Simulation summary

Formula; Method; Zr-F distance (reacting bond in the first reactant) [Å]; Zr-F Mayer bond order (reacting bond in the first reactant); Hirshfeld charge on the Zr in the first reactant [e]; H-N distance (reacting bond in the second reactant) [Å]; H-N Mayer bond order (reacting bond in the second reactant)
protonolysis reaction ZrF4 + (CH3)2NNH2 → Zr(CH3N(CH3)NH)F3 + HF in the gas phase; ωB97X-D3(BJ); 1.90; 0.92; 1.06; 1.01; 0.99